DFT results

AlSb (F4̄3m), primary knock-on aluminum atom, 144-atom cell, T = 0 K, struck atom bound to 4 Sb atoms, initial momentum tilted about 3° from [111] and 3° from the direction of a bonding partner, Sb atom 2.7 Å forward along the recoil axis at a lateral offset of 0.1 Å; r2SCAN molecular dynamics (remark: not checked against measurements; from the kinematics of one head-on collision with a free atom); threshold H ion energy for any lasting displacement damage: 90.0 eV; threshold He ion energy for any lasting displacement damage: 27.8 eV; threshold B ion energy for any lasting displacement damage: 15.3 eV; threshold F ion energy for any lasting displacement damage: 12.9 eV; threshold Ar ion energy for any lasting displacement damage: 13.0 eV; threshold As ion energy for any lasting displacement damage: 16.1 eV